Simulation summary

formula	symmetry	system	functional	remark	result	experiment
VPt₂Se₄Te₂	C2/m	neutral vanadium antisite on the tellurium site, periodic cell with 27 atoms	optB88-vdW	-	density of states within about 0.4 eV of the Fermi energy 0.570 states/eV per atom; spin polarization near the Fermi level 57.38 %; net spin magnetic moment per cell 7.165 μ_B; highest spin moment of any atom 2.276 μ_B	-
AlB2-type MnB₂	P6/mmm	-	HSEsol	-	density of states within about 0.4 eV of the Fermi energy 0.070 states/eV per atom; highest spin moment of any atom 3.486 μ_B	ordered moment 2.6 μB (for Mn, 77 K)
Cu₅SnAs	P4/mmm	neutral arsenic vacancy (VAs), periodic cell with 28 atoms	DFT (PBEsol)	-	density of states within about 0.4 eV of the Fermi energy 0.291 states/eV per atom	-
YMoO₃	Pnma	-	DFT (PBEsol)	not the ground state	density of states within about 0.4 eV of the Fermi energy 0.499 states/eV per atom; spin polarization near the Fermi level 26.26 %; highest spin moment of any atom 0.454 μ_B	-
V₅Al₃	C2/m	molybdenum replacing vanadium (Mo_V) (next to 4 Al and 8 V), substituted fraction x = 1/20	r2SCAN+SOC	-	density of states within about 0.4 eV of the Fermi energy 0.777 states/eV per atom	-
Ba2Mg6Ge3	P31m	-	optB86b-vdW	-	density of states within about 0.4 eV of the Fermi energy 0.390 states/eV per atom	-
BaMg₆Ag₄	P6̄m2	indium replacing magnesium (InMg) (11-fold site), substituted fraction x = 1/18	DFT (PBEsol)	-	density of states within about 0.4 eV of the Fermi energy 0.523 states/eV per atom	-
Sr₂TiOsO₆	Fm3̄m	neutral oxygen vacancy (VO), periodic cell with 40 atoms	HSE03	doubtful: the run may have ended in a false, metastable or unconverged electronic or spin state	density of states within about 0.4 eV of the Fermi energy 0.411 states/eV per atom	-
Ru₂Co₃NiAl₆	Pmmm	-	HSE06 hybrid DFT	-	density of states within about 0.4 eV of the Fermi energy 0.203 states/eV per atom	-
Ti₉Sc₂Al₂₅	C2	distant pair	HSE12s	-	density of states within about 0.4 eV of the Fermi energy 0.434 states/eV per atom	-
Hf₃TaC₂N₂	Cmmm	neutral tantalum vacancy (VTa), periodic cell with 32 atoms	DFT-LDA	-	density of states within about 0.4 eV of the Fermi energy 0.206 states/eV per atom	-
Mg₅RhCu₄	P4/mmm	lithium replacing magnesium (LiMg) (site 2 of 3), substituted fraction x = 1/20	HSE06 hybrid DFT	-	density of states within about 0.4 eV of the Fermi energy 0.255 states/eV per atom	-
Ti₆NO₂	P3̄1m	-	BLYP	-	density of states within about 0.4 eV of the Fermi energy 0.717 states/eV per atom	-
A15 Mo₃Ir	-	zinc replacing iridium (ZnIr), substituted fraction x = 1/8	DFT (PBEsol)	-	density of states within about 0.4 eV of the Fermi energy 0.990 states/eV per atom	-
TiMoSe₃Te	P3m1	neutral tellurium antisite on the selenium site (TeSe) (site 3 of 3), periodic cell with 24 atoms	SOGGA11	-	density of states within about 0.4 eV of the Fermi energy 0.347 states/eV per atom	-
Y6SiAs2Se3	C2/m	neutral Se vacancy (site 2 of 2), 36-atom cell	DFT-LDA	-	density of states within about 0.4 eV of the Fermi energy 0.320 states/eV per atom	-